DFT results

When a sheet of ZrTiS6 in Pm (2 layers) is calculated with PBE+D3(BJ) (remark: doubtful), the electron affinity is 5.37 eV.
When the (11-20) face of LuCsS2 in R-3m (7.9 Å thick layer) is calculated with r²SCAN, the electron affinity is 1.53 eV.
We ran LDA on the (11-20) face of Al2InP3 in P3m1 (4.0 Å thick layer) and found that its electron affinity is 3.94 eV.
When the (110) face of zinc-blende SiC (film thickness: 6.2 Å, termination: H) is calculated with GGA-PBE, the electron affinity is 2.72 eV.